formula, space group, case, method, result
CeTe, -, "(110) film, about 8 Å thick, with Y for the outermost Ce", LDA, magnetic moment per atom 0.17 μB per atom
Ti4N4SO, Cm, -, r²SCAN, formation energy per atom -1.75 eV/atom